First-principles data

crystal & functional & remark & result \\
\hline
Cl-transfer step from adsorbed AlHCl$_2$ to the Ru(0001) surface, AlHCl$_2$* → AlHCl* + Cl* & rev-vdW-DF2 & this method missed its lab check; the saddle is mainly another motion than the bond's breaking & activation barrier from the adsorbed reactant 0.08 eV; energy of the transition state relative to the gas-phase reactant -2.86 eV \\
SiHOC(CH$_3$)(CHC(CH$_3$)(O))* → SiOC(CH$_3$)(CHC(CH$_3$)(O))* + H* on Mo(111) & optB88-vdW//rev-vdW-DF2 & the same calculation in rev-vdW-DF2 missed its lab check; the barrier may be far too high, as the path may not begin at the reactant's lowest pose & activation barrier from the adsorbed reactant 0.36 eV \\
the reaction Si2Cl6* → 2 SiCl3* on Si-terminated Mo3Si(110) & rev-vdW-DF2 & this method missed its lab check; only an estimate, as no saddle converged & activation barrier from the adsorbed reactant 0.08 eV; energy of the transition state relative to the gas-phase reactant -0.58 eV \\
the reaction SiCl* → Cl* + Si* on Mo/Si-terminated tetragonal MoSi2(110) & RPBE//rev-vdW-DF2 & an earlier saddle may be higher & activation barrier from the adsorbed reactant 0.29 eV \\